| Compound | Symmetry | Case | Method | Total magnetic moment per atom [μB per atom] | expt. |
|---|---|---|---|---|---|
| CrCl3 | - | sheet, +1.5% biaxial strain in its plane | MS2 | 0.75 | - |
| Co1 Hf2 Ni1 Si2 | R3m | +0.5% [0001] uniaxial strain | GGA-PBEsol | 0.11 | - |
| Co3 Fe4 Ni1 | Cmmm | -1% (001) biaxial strain | GGA-PBEsol | 2.07 | - |
| Au1 Co1 Cu1 | P3m1 | pressurized to 7.5 GPa | GGA-PBE | 0.00 | - |
| Fe1 O6 Pb2 Ta1 | Pmm2 | pressurized to 1.5 GPa | GGA-PBE | 0.42 | - |
| Co1 Fe1 Ga2 | P4/mmm | -3.6% axial strain along [110] at fixed cross-section | GGA-PBE | 0.10 | - |
| Ca3LaFe8 | P-4m2 | - | GGA-PBE | 1.13 | - |
| Rb2NiAs2O7 | P21212 | - | r²SCAN | 0.17 | - |
| B1 C1 Fe1 Lu1 | P4mm | same cell size and shape as ScFeBC | GGA-PBEsol | 0.35 | - |
| Fe11 Lu1 Mn1 | Imm2 | - | GGA-PBE | 1.51 | - |
| Fe2 O1 Pb1 S2 | Pmmn | - | LDA | 0.87 | - |
| cubic SrRuO₃ | - | - | GGA-PBE | 0.36 | SrRuO3 (orthorhombic perovskite, Pnma): saturation moment per atom = 0.28 μB |